DFT results

Within DFT-r2SCAN, Li₂P₄S₁₁ (C2) is found to have a theoretical electronic band gap of 2.82 eV. Ba2Fe2O5 (Ama2) was studied in DFT-HSE06, where its theoretical electronic band gap equals 3.13 eV. Within DFT-HSE06, Ba₂Sr₂BiSbTe (P2₁2₁2₁) is found to have a theoretical electronic band gap of 1.74 eV. Ba₂Zn₄Mn₂As₂Te₅ (I4̄m2) was studied in DFT-HSE06, where its theoretical electronic band gap equals 0.80 eV. MoO (P3̄m1) (spin polarisation off) was studied in DFT-r2SCAN, where its theoretical electronic band gap equals 0.00 eV. MgTeO₃ (P3̄1c) was studied in r2SCAN+rVV10, where its theoretical electronic band gap equals 3.54 eV. Within HSE06+D3, AuF₄ (Fdd2) is found to have a theoretical electronic band gap of 2.01 eV. NiPt (Pm3̄m) was studied in DFT-PBEsol, where its theoretical electronic band gap equals 0.00 eV. Measurements on Pt0.5Ni0.5 (alloy, disordered fcc, Fm-3m) find a band gap of 0 eV (a metal, no gap). Within DFT-HSE06, Mg₃IrO₆ (Ia3̄) is found to have a theoretical electronic band gap of 1.94 eV. Within r2SCANh, CsInSiO₄ (C222₁) is found to have a theoretical electronic band gap of 4.32 eV. Within DFT-HSE06, Cs₃AgO (Pm3̄m) is found to have a theoretical electronic band gap of 0.76 eV. ZrAuTl (P4/nmm) was studied in DFT-HSE06, where its theoretical electronic band gap equals 0.00 eV.